Computed values

Calculations on the reaction SiIN(C(CH3)(NCH(CH3)2))(CH(CH3)2)* → SiN(C(CH3)(NCH(CH3)2))(CH(CH3)2)* + I* on Ni/Si-terminated NiSi(010) (axes b < a < c) with harmonic transition-state theory on optB88-vdW//rev-vdW-DF2 (remark: the same calculation in rev-vdW-DF2 missed its lab check on barriers; the surface itself rearranges) yield a log10 of the backward rate constant in s⁻¹ (300 °C, per site at unit coverages) of 7.3.
Calculations on [WO2(H2PO4)2(OH)(H2O)]- in aqueous media (octahedral, singlet, ligand bound by 2 phosphoryl O, protonated at phosphoryl O ×4; ligand, in any protonation state: phosphate) with B3LYP-D4/C-PCM with 12 explicit outer waters yield a mean bond length from W to the ligand's phosphoryl O of 2.089 Å, a mean bond length from W to oxo of 1.744 Å, a mean bond length from W to hydroxide of 1.890 Å, a mean bond length from W to water of 2.396 Å, a number of hydrogen bonds donated to the outer waters of 4 and a number of hydrogen bonds accepted from the outer waters of 9.
Calculations on the AbC BcA stacking configuration of the parallel MgCl2-on-HfS2 bilayer (stacking listed bottom to top, anions in uppercase, layers strained to a common in-plane lattice constant) with DFT-LDA (remark: not checked against measurements) yield a valence band maximum relative to the vacuum above of -6.324 eV and a conduction band minimum relative to the vacuum above of -5.373 eV.
With HSE06 on r²SCAN+rVV10 geometries, we obtain for wurtzite Zn0.67Mg0.33O with Ce on 4.17% of the cation sites and compensating vacancies on 4.17% of the cation sites (stress-free, one quasi-random Zn28Mg16Ce2O48 cell, lowest unconstrained path found for polarization reversal in 48 formula units) (remark: not checked against measurements) a switching barrier of 36.7 meV per formula unit.
With B3LYP-D4/C-PCM with 12 explicit outer waters, we obtain for aqueous [Co(C6H5N3)2(H2O)4]²⁺ (octahedral, quartet, ligand bound by 2 ring N, protonated at ring N ×2; ligand, in any protonation state: benzotriazole) a mean bond length from Co to the ligand's ring N of 2.146 Å, a mean bond length from Co to water of 2.143 Å, a number of hydrogen bonds donated to the outer waters of 10 and a number of hydrogen bonds accepted from the outer waters of 3.
Calculations on an O atom (bonded to 3 Ga; 3.23 Å from the defect) at interstitial H (charge -1; as H on metal; nearest metals Ga at 1.7 Å, Ga at 1.8 Å, Ga at 2.8 Å, Ga at 3.0 Å and Ga at 3.6 Å) in non-crystalline Ga-Zn oxide of metal composition Ga:Zn = 5:1 with LAK on r²SCAN geometries (remark: such values missed their lab check; a learned potential made the glass; usually not the lowest form at this charge; includes a lasting rearrangement of the glass) yield a quadrupole coupling C_Q of ¹⁷O of 4.49 MHz.
With r2SCAN meta-GGA, we obtain for O interstitial near the Si(001) interface with HfO2 (interface 2, HfO2 against the lower (001) face of Si, 0.6 Å into the Si, bonded to 2 Si when charged +2, to 2 Si when charged 0) (remark: one site in one model; one charge is only metastable; the same calculation in HSE06 missed its lab check) a transition level above valence band of Si (+1/0) of -0.51 eV.
Calculations on a surface Zn atom (bonded to 4 O, and to O of the adsorbate; 1.1 Å below the adsorbate-free surface's top heavy atom; one of 2 alike) beside the adsorbed product of the step OH* + MeOH → OMe* + H2O on hydroxylated w-ZnO(0001) with a bridging OH coverage of 5.6 nm⁻² (0.92 nm⁻² coverage) with r²SCAN on r²SCAN+rVV10 geometries (remark: the slab has an unscreened polarization field; the product may have lower forms) yield a Bader charge of Zn (ground state) of 1.32 e and a Bader charge of Zn (with the core hole, counting its charge) of 1.89 e.
Calculations on Hf migration by the vacancy mechanism in ZrB2 in P6/mmm (on Zr's site, paired with a vacancy of Zr) with PBEsol on r²SCAN geometries (remark: not checked against measurements; activation energies built on it missed their lab check) yield a migration barrier (within the (001) plane) of 6.34 eV, a upper bound on the migration barrier (in all three dimensions) of 8.50 eV and a top of the highest hop in which the guest moves (above the lowest guest-vacancy pair) of 6.34 eV.
Calculations on interstitial H near the interface of Hf0.5Zr0.5O2/SiO2 on Si(001) (0.7 Å into the amorphous SiO2 from interface 1, the upper (001) face of Si against SiO2, bonded to 2 Si at charge +1, bonded to 1 Si at charge -1) with TASK (remark: one site in one model; a metastable level in HSE06; its rebonding leaves an atom further out short of a bond; not converged with the cell's size; its depth differs with its charge; the same calculation in HSE06 missed its lab check) yield a transition level above valence band of Si (0/-1) of 0.11 eV.
With r2SCAN meta-GGA, we obtain for La-site Ge (Ge_La) in hexagonal La2O3 (M_tot = 0 μ_B at q = -1, M_tot = 1 μ_B at q = -2) (remark: one charge is never the lowest (negative U); one vibration describes it poorly; such values missed their lab check) a Huang Rhys factor (charge -1, from the geometry of charge -2) of 71, an effective phonon energy (charge -1, along the -1/-2 configuration coordinate) of 24 meV and an effective phonon energy (charge -2, along the -1/-2 configuration coordinate) of 18 meV.
Calculations on a C atom (in C4H15HfN2O3Si; bonded to 3 H and N; C-N 1.45 Å) of the adsorbed product of the step Hf-O-H* + SiH(NMe2)3 → Hf-O-SiH(NMe2)2* + HNMe2 (earlier: HfCl4 binds at O-H and loses Cl as HCl, then H2O replaces the grafted group's Cl with OH, releasing HCl (three times)) on α-cristobalite SiO2(101) surface with 4.9 single silanol groups per nm² (0.61 nm⁻² coverage) with r²SCAN ΔSCF on r²SCAN+rVV10 geometries (remark: not checked against measurements; the product may have lower forms) yield a core-level C 1s binding-energy shift (relative to C bonded to 3 H and N in gaseous SiH(NMe2)3) of -0.12 eV.